Calculated properties

We ran r2SCAN on an In atom (bonded to 6 O at 2.10 to 2.56 Å) in InGaZnO4 (amorphous, quench rate = 270 K/ps) (melt-quench model no. 1, without defects) (remark: such values missed their lab check, which had only other elements; a learned potential made the glass) and found that its ¹¹⁵In C_Q is 173 MHz and its ηQ is 0.29.